First-principles data

Substitutional bismuth on the polonium site in H4 La2 Po1 (space group R-3m) (sublattice concentration 1/4) was studied in HSE06, where its calculated widest gap near the Fermi level equals 1.264 eV and its calculated gap between filled and empty levels equals 0.000 eV. KCuBi2S4 (space group P21) was studied in r2SCAN+D4, where its calculated widest gap near the Fermi level equals 0.860 eV and its calculated gap between filled and empty levels equals 0.860 eV. Within HISS, a neutral chlorine vacancy in elpasolite Cs2NaYCl6 (cell size N_atoms = 30) is found to have a calculated widest gap near the Fermi level of 5.082 eV, a calculated gap between filled and empty levels of 1.143 eV, a net spin moment of the cell of 1 μB and a largest spin moment on one atom of 0.122 μB. Within HSE06+D3(BJ), Cl12 Sb1 Se23 (space group Cm) is found to have a calculated widest gap near the Fermi level of 0.765 eV and a calculated gap between filled and empty levels of 0.000 eV. Within GW (G0W0 from r2SCAN), Ga7 In1 P6 Sb2 (space group Pm) is found to have a calculated widest gap near the Fermi level of 1.206 eV and a calculated gap between filled and empty levels of 1.206 eV. Within HSE06, substitutional antimony on the selenium site (site 1 of 4) in S1 Se2 Zn3 (space group Cm) (sublattice concentration 1/12) is found to have a calculated widest gap near the Fermi level of 1.723 eV and a calculated gap between filled and empty levels of 0.000 eV. A 2D sheet of Ga1 Sb1 Se2 Te1 was studied in HSE06, where its calculated widest gap near the Fermi level equals 1.177 eV and its calculated gap between filled and empty levels equals 1.177 eV. Within HSE06, substitutional fluorine on the oxygen site (site 3 of 3) in Ca3 O4 Zn1 (space group Pmn21) (sublattice concentration 1/16) is found to have a calculated widest gap near the Fermi level of 3.500 eV and a calculated gap between filled and empty levels of 0.000 eV.